Crystal  Symmetry  Case  Theory  Remark  Result
Al$_{2}$O$_{3}$  R$\bar{3}$c  α-Al2O3 structure type, tensile axis ∥ [0001], other σ$_{ij}$ = 0  DFT-r2SCAN  past the first instability in r2SCAN  stiffness of the softest long-wavelength acoustic mode at a tensile strain of 15% -17.9 GPa; stiffness of the softest long-wavelength acoustic mode at a tensile strain of 17.5% -93.7 GPa
isolated neutral Na–Br atom pair  -  ΔE = E$_{pair}$ − ΣE_atom, lowest electronic state identified  scalar-relativistic CCSD(T)  not checked against measurements  energy relative to the separated atoms at R = 1.1 Å 43.71 eV; energy relative to the separated atoms at R = 1.2 Å 30.12 eV; energy relative to the separated atoms at R = 1.3 Å 20.82 eV; energy relative to the separated atoms at R = 1.4 Å 14.02 eV; energy relative to the separated atoms at R = 1.5 Å 8.886 eV; energy relative to the separated atoms at R = 1.6 Å 5.030 eV
gas-phase dissociative electron attachment e⁻ + MoCl2(OMe) → MoCl2⁻ + OCH3  -  -  PBE0-D3(BJ)//ωB97X-D3(BJ)  not checked against measurements  thermodynamic threshold energy at 0 K 1.34 eV
rearranged amorphous Si$_{3}$N$_{4}$ with F and NH  -  one impact of a neutral 50 eV Ar atom, incident along the normal, on a line that passes 1.77 Å from H 0.7 Å above the top and 1.30 Å from N at the top, slab at 0 K, at the moment of the greatest force on the projectile  PBEsol on r2SCAN geometries  not checked against measurements; one trajectory, not a mean; a learned potential made the glass  potential energy V (zero for the slab at rest with the projectile far away) 21.07 eV
OH-terminated amorphous SiO$_{2}$ (4.1 OH nm⁻²)  -  reaction O-[C4H12NSi]* + MoO2Br2 → O-MoOBr2(O[C4H12NSi])* at a full inhibitor layer of bis(dimethylamino)dimethylsilane (bound by SiMe2(NMe2)2 + H* → SiC4H12N* + C2H7N; 2.1 per nm²), less one molecule per cell,, 1.45 nm² supercell  optB88-vdW//r2SCAN+rVV10  not checked against measurements; an unconfirmed saddle; one patch of a glass that a learned potential made; the reference layer relaxed to a lower form; the slab has a lower form  energy of the transition state with respect to the separated reactants 0.87 eV; activation barrier from the adsorbed state 1.64 eV
NH2 adsorbed on Ni(111)  -  -  RPBE//rev-vdW-DF2  the same calculation in rev-vdW-DF2 missed its lab check  ΔE$_{f}$ [NH$_{3}$(g)/H$_{2}$(g) reference] 0.13 eV
dissociation of adsorbed Si$_{2}$H$_{6}$ into 2 adsorbed SiH$_{3}$ on Rh(111) at a Cl precoverage of 6.0 nm⁻²  -  surface cell area 1.01 nm²  harmonic transition-state theory on RPBE//rev-vdW-DF2  a bond is so stretched that an adsorbate may be little more than its pieces; an adsorbed state may be short-lived; the path may rise further; only an estimate, as no saddle converged; further bonds break past the saddle  lg(k$_{rev}$/s⁻¹) at 300 °C, site-normalised, unit coverages -6.4
the aqueous equilibrium [Sb(OH)3] + Cl⁻ + H⁺ ⇌ [SbCl(OH)2] + H2O  -  -  LC-ωPBE-D3(BJ)/SMD//B3LYP-D4 with no outer waters and a literature proton hydration energy  not checked against measurements, and ωB97M-V/SMD's mean absolute error on binding constants is 8.1 log units  log K at 25 °C 9.1